Simulation summary

Compound	Space group	Functional	Ni-3d N(E_F) per eV per Ni atom	Rh-4d N(E_F) per eV per Rh atom	Sn-5s N(E_F) per eV per Sn atom	Sn-5p N(E_F) per eV per Sn atom
SnRhNiMg	F4̄3m	r2SCAN	0.89	0.88	0.055	0.50